Computed values

crystal & symmetry & case & theory & computed band gap [eV] \\
\hline
CoNiCu$_2$ & P3m1, trigonal & under biaxial strain of -1.6% in the (0001) plane & PBE & 0.0 \\